Calculated properties

* HfF4 (100) with one HfF4 unit added, reaction Hf* + 4 F* + 4 H2(g) → HfH4(g) + 4 HF(g) at the added Hf atom (originally bonded to 6 F), 1.52 nm² slab cell: ωB97M-V//r2SCAN+rVV10 (remark: r2SCAN+rVV10 missed its lab check on which materials etch) ΔE_rxn per atom removed (overall reaction) 11.18 eV
* fluorinated m-HfO2(-111) with 18.3 F/nm², reaction Hf* + 4 F* + 3 HBr(g) → Hf vacancy + HfFBr3(g) + 3 HF(g) at a top Hf atom (originally bonded to 6 F; already out on the surface, 6.3 Å from its lattice site), rebuilt surface geometry, in-plane cell area 1.31 nm²: r2SCAN+rVV10 (remark: this method missed its lab check on which materials etch; the surface has many rebuilt forms, and lower ones may exist; the surface is metastable, as it has a lower form) ΔE_rxn per atom removed (overall reaction) 3.15 eV